We ran r2SCAN+D3(BJ) on Si at the Ga position (Si_Ga) in In5GaSe3S3 [P3m1, No. 156] (substitution level 1/4) and found that its energy of substitution is 2.0 eV.